Calculated properties

Crystal  System  Functional  Remark  Thermochemical threshold E<sub>th</sub>(0 K) [eV]
the gas-phase dissociative ionization e⁻ + PMe2(NEt2) → PMe2 + NEt2⁺ (rearranged) + 2 e⁻  -  CCSD(T)//ωB97X-D3(BJ)  not checked against measurements  8.09
gas-phase dissociative electron attachment e⁻ + MoO2H(iPr-amd) → MoO2(iPr-amd)⁻ + H  iPr-amd: N,N'-diisopropylacetamidinato  B2GP-PLYP-D3(BJ)//ωB97X-D3(BJ)  not checked against measurements  1.52
gas-phase dissociative electron attachment e⁻ + La(NEtMe)2(OH) → La(NEtMe)(OH) + NEtMe⁻  -  ωB97M-V//ωB97X-D3(BJ)  not checked against measurements  2.87
gas-phase ion-pair formation e⁻ + NEtMe2 → NMe2⁺ (rearranged) + C2H5⁻ + e⁻  parent molecule: ethyldimethylamine  r2SCAN-D4//ωB97X-D3(BJ)  not checked against measurements  9.28